First-principles data

Within r²SCAN, the (011) surface of Ti2Fe4AlSiH (space group Pmmm) (no spin) is found to have a surface energy of 3.0 J/m2.

NdAsSe (space group Pnma) was studied in r2SCAN+rVV10, where its density equals 6.84 g/cm³, its energy above competing phases equals -85 meV/atom and its states at Fermi level equals 0.00 per eV per atom.

ThLi2I6 (space group P-31m) was studied in r2SCAN+rVV10, where its theoretical band gap equals 3.2 eV.

Na2NiIrO6 (space group R3) was studied in r2SCAN+U, where its energy of formation equals -1.2 eV/atom.

Sc<sub>2</sub>Th<sub>2</sub>O<sub>7</sub> (space group Fd-3m) was studied in r²SCAN, where its net moment equals 0.0 μB/atom.

Within r2SCAN+rVV10, CsAlSb4Si2Se12 (space group P-42c) is found to have a net moment of 0.0 μB/atom.

KH<sub>2</sub>S<sub>3</sub> (space group P-1) was studied in r²SCAN, where its theoretical band gap equals 2.5 eV.

Interstitial H in Al4BiSb3 (space group I-42m) was studied in r2SCAN+rVV10, against HSE06's band edges, where its defect's donor level, below the conduction-band bottom equals 1.10 eV, its defect's acceptor level, above the valence-band top equals 0.43 eV, its defect's deepest level, from the nearer band edge equals 0.43 eV and its formation energy of interstitial H⁺ at the valence-band top equals 1.30 eV.

Lu<sub>6</sub>Zr<sub>21</sub>C<sub>26</sub> (space group I4mm) was studied in r²SCAN, where its bulk modulus equals 201 GPa.

TlCu<sub>2</sub>Se<sub>2</sub> (space group I4/mmm) was studied in r²SCAN, where its density equals 7.64 g/cm³, its energy above competing phases equals -41 meV/atom, its cohesive energy equals 3.30 eV/atom and its states at Fermi level equals 0.44 per eV per atom.

Cs2AgNdCl6 (space group Fm-3m) was studied in r2SCAN+rVV10, where its energy of formation equals -2.2 eV/atom.

Within r²SCAN, Hf<sub>2</sub>Ga<sub>2</sub>N(10-10) surface (space group P6<sub>3</sub>/mmc) is found to have a work function of 4.0 eV.